Hf3S4 (Cmmm) by r2SCAN => modulus of elasticity in shear 54 GPa, elastic modulus 140 GPa
In₂Ga₄S₉ (No. 118), (110) surface plane by r2SCAN+rVV10 => surface energy 0.31 J/m²
Ti₄GaGe (No. 187) by r2SCAN (remark: the magnetic order is undecided) => site magnetic moment (max.) 0.29 μ_B, saturation magnetic polarisation Js 0.10 T, abs(P(EF)) 36 %
YSiBO₅ (No. 14) by r2SCAN => magnetization M 0.00 μB per atom